Computed values

When a zinc-on-aluminum substitution in NbAl3 [I4/mmm] (lowest-energy inequivalent site, rich limits bounded by the elemental phases or spontaneous vacancy formation, competing compounds not considered) is calculated with r2SCAN (remark: not checked against measurements), the solution energy (Nb-rich, Zn from bulk Zn) is -0.22 eV and the solution energy (Al-rich, Zn from bulk Zn) is 0.42 eV. When interstitial rhenium in V2AlC [P63/mmc] is calculated with optB86b-vdW on r2SCAN geometries (remark: not checked against measurements), the solution energy (against bulk Re) is 3.97 eV. When S trapped at a vacancy of Mo in MoSi2 [I4/mmm] (S next to 5 Si, including the vacancy's formation, S taken from H2S with release of H2, removed Mo referred to the pure element) is calculated with RPBE on rescaled r2SCAN geometries (remark: not checked against measurements; vacancy energies converge slowly with the cell's size in this crystal), the solution energy (without zero-point energy) is 5.63 eV and the solution energy (with zero-point energy from r2SCAN) is 5.55 eV. We ran r2SCAN+rVV10 on rescaled r2SCAN geometries on interstitial carbon in TaN [P-62m] (minimum-energy position, for CH4 decomposing to dissolved C and free H2) (remark: not checked against measurements; the lowest interstitial has a host atom off its site, which may take a high barrier to reach; in the undisturbed crystal it would dissolve less, bind to vacancies much more strongly and perhaps move faster) and found that its solution energy (without zero-point energy) is 3.21 eV and its solution energy (with zero-point energy from r2SCAN) is 2.68 eV.